Calculated properties

Within r2SCAN+rVV10, AuGaSe2 [Cc, monoclinic] is found to have an E_f of -0.41 eV/atom.